DFT results

1. Zr solute atom at the Σ9 (114) symmetric tilt grain boundary about the [1-10] axis in body-centred cubic Mo, substituting for Mo 2.9 Å from the boundary plane, one solute atom per 0.84 nm²: r²SCAN (remark: this method missed its lab check) segregation energy relative to a substitutional site in bulk Mo (negative = favorable segregation) -0.05 eV
2. cluster of 5 tin atoms on the ruthenium (0001) surface with a quarter monolayer of oxygen ordered (2×2) in hcp hollow sites, lowest form found, unreacted with the surface: RPBE (remark: the same calculation in r2SCAN+rVV10 missed its lab check) per-atom dissociation energy of the supported cluster into isolated adatoms -0.06 eV, binding energy of one atom to the rest of the adsorbed cluster, relative to an isolated adatom (positive if bound) 0.06 eV, mean adsorption energy per atom relative to free atoms (positive = exothermic) 3.40 eV, energy to split into supported clusters of 3 and 2 atoms -0.11 eV
3. the gas-phase dissociative ionization e⁻ + SiCl2(NH3) → SiCl2⁺ + NH3 + 2 e⁻: r²SCAN-D4//ωB97X-D3(BJ) (remark: not checked against measurements) reaction threshold energy from thermochemistry at 0 K 10.24 eV
4. amorphous InGaZnO_x (In/Ga/Zn molar ratio 4/1/1), In atom (bonded to 6 O; 3.15 Å from the defect) at interstitial H (charge +1; as a hydroxyl; nearest metals In at 2.5 Å, In at 2.6 Å, In at 2.8 Å, Ga at 3.1 Å and In at 3.1 Å): LAK on r²SCAN geometries (remark: such values missed their lab check, which had only other elements; a learned potential made the glass) C_Q(¹¹⁵In) -255 MHz
5. IGZO [R3m], Zr replacing In, ordered model, charge +1, no free-carrier scattering, 1e20 defects/cm³: r²SCAN + T-matrix and Boltzmann transport (remark: this method missed its lab check on dopants that give free carriers; the change in the bonds probably reaches beyond the atoms calculated; the real, disordered material conducts heat much less well) average mass-only phonon-defect scattering rate at 0.5 THz 0.00065 ns⁻¹, average mass-only phonon-defect scattering rate at 1 THz 0.010 ns⁻¹, average mass-only phonon-defect scattering rate at 1.5 THz 0.056 ns⁻¹, average mass-only phonon-defect scattering rate at 2 THz 0.16 ns⁻¹, average mass-only phonon-defect scattering rate at 3 THz 13 ns⁻¹, average mass-only phonon-defect scattering rate at 4 THz 4.1 ns⁻¹
6. gas-phase CO⁺ formation via e⁻ + PtBr(CO)2 → PtBr(CO) + CO⁺ + 2e⁻: PBE0-D3(BJ)//ωB97X-D3(BJ) (remark: not checked against measurements) reaction threshold energy from thermochemistry at 0 K 15.17 eV
7. decomposition of adsorbed CCHCHC(C)CHC to adsorbed CCHCHCCHC and adsorbed atomic carbon on the Ir(111) surface: RPBE//rev-vdW-DF2 (remark: not checked against measurements) energy of reaction with all species adsorbed separately 0.05 eV
8. 4H-SiC (P63mc) with Ga on 2.08% of the C sites (1.0×10²¹ cm⁻³), periodic array of neutral dopants, site beside 4 Si (hexagonal), at the undoped r2SCAN lattice, site symmetry 3m, no spin-orbit coupling: LAK on r²SCAN geometries (remark: not checked against measurements; another form is close in energy, and other methods may prefer it) doping-induced shift of the lowest sublevel of the split Ec (minority spin, ↓) -0.154 eV, spectral weight (SW) of the lowest-energy minority-spin level arising from CBM splitting 29 %, shift due to doping of the second-lowest minority-spin level arising from the splitting of the conduction band minimum (CBM) 0.059 eV, minority-spin spectral weight carried by the second-lowest level arising from the splitting of the conduction band minimum (CBM) 65 %
9. cubic Sc2O3 [Ia-3], Sn on Sc's site, on the 8a site with 6 O neighbours at a mean 2.12 Å: r²SCAN with HSE06 band edges (remark: such peaks were too low in GaN; this method missed its lab check on levels) Eem (radiative h⁺ capture, initial charge -1) 2.64 eV
10. freestanding HfO2 membrane with (101) faces and 3 cation layers, derived from the monoclinic P21/c polymorph, bare: r²SCAN+rVV10 (remark: this method missed its lab check; the film left that phase as it relaxed, and what it became depends on the search) percent change in the distance between cation planes 1 and 2 with respect to the bulk (counting inward from each surface and averaging the two) -10.5 %
11. boron nitride [F-43m], Cl replacing N: r²SCAN Bader charge of the Cl atom in charge state +2 -0.82 e, Bader charge of the Cl atom in charge state +1 -0.81 e, Bader charge of the Cl atom in charge state 0 -0.81 e, Bader charge of the Cl atom in charge state -1 -0.80 e, Bader charge of the Cl atom in charge state -2 -0.81 e
12. organosilicate glass (SiCOH) with two methyl groups to three Si (modelled as Si27C18O45H54), one HF molecule, at one cell's lowest site, centred 2.59 Å from the nearest atom of the undisturbed glass, closest contact H to O 1.72 Å: r²SCAN+rVV10 (remark: not checked against measurements; the glass is a bond-switching model) E_sol (vs. free gas, < 0 if bound) -0.57 eV, ZPE correction to the solution energy 0.07 eV
13. fully strained In0.5Ga0.5As on (001) InP, In atom (bonded to 4 P at 2.55 to 2.56 Å; 6.7 Å into the InP from the interface) in a stack: HSE06 ΔSCF (remark: atoms' shifts narrowly missed their lab check; one small model of the interface; the alloy is an ordered stand-in; includes this model's interface dipole) ΔBE(In 3d) vs. the In0.5Ga0.5As interior mean 0.15 eV
14. decomposition of chemisorbed or physisorbed CHOH to surface-bound COH and H on Co/Si-terminated CoSi(100): harmonic transition-state theory on rev-vdW-DF2 (remark: this method missed its lab check on barriers) decadic logarithm of the forward rate coefficient in s⁻¹ at 200 °C 6.4, decadic logarithm of the forward rate coefficient in s⁻¹ at 300 °C 7.6, decadic logarithm of the forward rate coefficient in s⁻¹ at 400 °C 8.4, log10 of the reverse reaction rate per site in s⁻¹ at unit coverages and 300 °C 10.9
15. the gas-phase reaction Ru(acac)3 + H2O → Ru(OH)(acac)2 + Hacac, acac: acetylacetonato: PBE0-D3(BJ) (remark: not checked against measurements) reaction enthalpy ΔHr at T = 298 K 130.9 kJ/mol, entropy of reaction, ΔS_rxn (T = 298 K, P = 1 bar) 63 J/(mol K)
16. the reaction cyclo[C(CH2CH3)(SiCl2)CHCHCHCH]* → (EtCp)* + SiCl2* on Si-terminated IrSi(011) (axes b < a < c): r²SCAN+rVV10//rev-vdW-DF2 (remark: not checked against measurements) energy of reaction with all species adsorbed separately 0.15 eV
17. methylated silica glass (SiCOH) with equal numbers of methyl groups and Si atoms (simulation cell Si22C22O33H66), reaction Si-CH3 + H2 → Si-H + CH4 of one molecule with one Si-CH3 bond, at one 1.85 Å bond picked as typical, with the attacked Si bonded to 3 O and 1 C, and the leaving C to 3 H and 1 Si at angles of 110°, 111° and 112° to the bond: PBE0-D3(BJ) on r²SCAN+rVV10 geometries (remark: barely checked against measurements; the glass is a bond-switching model; other bonds change too; probably about 0.2 eV too low, to judge by coupled cluster on molecules) ETS (vs. free gas + empty glass) 3.05 eV, barrier to reaction from the molecule's energetically most favourable state beside the bond 3.06 eV
18. reaction Rh(Cp)* + H* → Rh* + CpH* on Rh(111): r²SCAN+rVV10//rev-vdW-DF2 (remark: this method puts whole depositions too far uphill; the slab's lower magnetic state isn't used) energy of reaction with all species adsorbed separately 0.74 eV
19. B–Se pair (neutral atoms, isolated), lowest electronic state found, head-on collision, by centre-of-mass energy: scalar-relativistic r²SCAN (remark: not checked against measurements) apsis of the collision at 1 eV 1.319 Å, apsis of the collision at 3 eV 1.276 Å, apsis of the collision at 10 eV 1.170 Å, apsis of the collision at 30 eV 1.004 Å, apsis of the collision at 100 eV 0.755 Å, apsis of the collision at 300 eV 0.540 Å
20. a free-standing (010) film of 6 cation layers cut from monoclinic (P21/c) ZrO2, with 1 × (O replaced by 2 Cl) on each face per 27 Å² cell: r²SCAN+rVV10 (remark: not checked against measurements; the k-mesh can miss a band edge) electron affinity measured from the bulk EC to the mean of the two surface vacuum levels 4.43 eV
21. a-SiO2 slab with 4.1 surface OH per nm², reaction O-H* + Ru(PhEt)(Et-chd) → O-Ru(PhEt)(Et-chd·H)* (Ru(PhEt)(Et-chd) = (1-ethyl-1,4-cyclohexadiene)(ethylbenzene)ruthenium) at a full inhibitor layer of bis(dimethylamino)dimethylsilane (bound by SiMe2(NMe2)2 + H* → SiC4H12N* + C2H7N; 2.1 per nm²), 1.45 nm² cell, gas at 10 Pa: transition-state theory on optB88-vdW//r²SCAN+rVV10 (remark: not checked against measurements; a structure isn't fully relaxed; from a constrained structure, not a true saddle; includes a rearrangement of the surface; one patch of a glass that a learned potential made; the final products' energy is unknown; the slab has a lower form; with estimated vibrations) log10(r_net / s⁻¹) per site at 150 °C, competing reactions neglected -37.4, log10(r_net / s⁻¹) per site at 250 °C, competing reactions neglected -30.7, log10(r_net / s⁻¹) per site at 350 °C, competing reactions neglected -26.1
22. aqueous oxidation of the Si-P bond of SiH2(OH)-PH2 (a cluster model of phosphorus-doped silicon) by peracetic acid, 3 further explicit waters, etchant at 1 mol/L, multistep oxidation: r²SCAN-D4/SMD//B3LYP-D4 (remark: this method missed its lab check; in ωB97M-V/SMD it lies below a neighboring minimum, so is no barrier from that side) Gibbs energy of the fifth transition state relative to the separated reactants (Si-P breaks and 2 H transfers, 25 °C) -313.5 kJ/mol
23. gas-phase dissociative ionization e⁻ + SnMe(vinyl) → Sn(vinyl)⁺ + CH3 + 2 e⁻: B2GP-PLYP-D3(BJ)//ωB97X-D3(BJ) (remark: not checked against measurements) reaction threshold energy from thermochemistry at 0 K 9.01 eV
24. amorphous SiBCN with 8 at.% H (Si28B24N54C8H10 model), reaction Si-C + HF → Si-F + H-C of one molecule with one Si-C bond, at one 1.96 Å bond picked as typical, with the attacked Si bonded to 3 N and 1 C, and the leaving C to 1 B and 3 Si at angles of 80°, 108° and 134° to the bond: PBE0-D3(BJ) on r²SCAN+rVV10 geometries (remark: the same calculation in r2SCAN+rVV10 missed its lab check on reaction energies; the glass is a bond-switching model; other bonds change too; this glass's gap and easiest reactions may be those of defects; the molecule splits at another bond first) energy of the product minus that of the free molecule plus the empty glass -0.67 eV
25. gas-phase reaction WO2I2 + H2 → WO2HI + HI: ωB97M-V//PBE0-D3(BJ) (remark: not checked against measurements) apparent enthalpy barrier of the single step at 298 K, relative to infinitely separated reactants 145.7 kJ/mol, Δ‡G (one step, 298 K, 1 bar, from separated reactants) 179 kJ/mol, Δ‡G (one step, 500 K, 1 bar, from separated reactants) 203 kJ/mol, Δ‡G (one step, 700 K, 1 bar, from separated reactants) 228 kJ/mol
26. aqueous-phase reaction [Cu(H2O)6]²⁺ + C3H10N2 → [Cu(C3H10N2)(H2O)3]²⁺ + 3 H2O, ligand, in any protonation state: 1,3-diaminopropane: PBE0-D3(BJ)/SMD//B3LYP-D4 with 12 explicit outer waters (remark: the same calculation in ωB97M-V/SMD missed its lab check; the method's mean absolute error on like measurements is 2.2 log units) base-10 logarithm of the binding constant K at 25 °C 17.2
27. polar o-HfO2 with 6.25% of the cations replaced by B and 1.56% of the O sites left vacant as compensation, stress-free, one quasi-random Hf30B2O63 cell, single domain, axis 1 the long one and 3 along the polarization as counted from fluorite: r²SCAN (remark: not checked against measurements) elastic constant C11 331 GPa, elastic constant C22 370 GPa, elastic constant C33 381 GPa, elastic constant C23 121 GPa, elastic constant C13 104 GPa, elastic constant C12 124 GPa
28. polar o-ZrO2 with 6.25% of the cations replaced by Sc and 1.56% of the O sites left vacant as compensation, clamped to the polar phase's (001) plane at 0% biaxial strain, in its own lowest orientation, one quasi-random Zr30Sc2O63 cell: r²SCAN (remark: not checked against measurements) calculated energy band gap (counting any defect levels) 3.86 eV
29. the reaction H2O* → OH* + H* on Si-terminated tetragonal MoSi2(112) precovered with 12.1 O per nm², 1.24 nm² cell: optB88-vdW//rev-vdW-DF2 (remark: the same calculation in rev-vdW-DF2 missed its lab check on clean surfaces' barriers; the layer has a lower arrangement that the search missed; the surface itself rearranges; may include a further rebuilding of the surface; any barrier to entering the layer is left out) transition-state energy referenced to the vapour-phase reactant -0.58 eV
30. diplatinum silicide [I4/mmm], (101) slab, outer planes as cut: Pt/Pt/Si/Pt at depths of 0.0/1.7/2.5/3.3 Å, axes: 4.0 × 4.0 × 6.0 Å: RPBE//rev-vdW-DF2 (remark: not checked against measurements) surface formation energy (at mid-range chemical potentials) 2.08 J/m2
31. bare Cu(111), reaction [C4H9S]* + AlMe3 → Me* + [C4H9S]AlMe2 (AlMe3 = trimethylaluminium) at a full inhibitor layer of butanethiol (bound by BuSH → C4H9S* + ½ H2; 6.1 per nm²), 1.48 nm² cell: rev-vdW-DF2//r²SCAN+rVV10 (remark: not checked against measurements; a higher saddle may lie on the way; from a constrained structure, not a true saddle) transition-state level, with the zero of energy at the separated reactants 2.60 eV, energy barrier with respect to the adsorbed state 2.91 eV
32. interfacial Cl at coincident Mo(110)/Ru(0001), one solute atom per 1.05 nm², matched at 15:16 surface cells, rotated by 24.7°, Ru strained by 3% and 0.9%: PBEsol (remark: the same calculation in r2SCAN missed its lab check; an idealized interface, with no sites tried inside the Ru) Rice-Wang embrittlement energy per solute atom, signed negative for embrittlers and positive for cohesion enhancers, solute ending up on the Ru fracture surface -4.18 eV